Simulation summary

MS1 predicts that CaTiN2 [I-42d] has a harmonic average of the effective mass of holes over crystal directions of 1.245 m₀.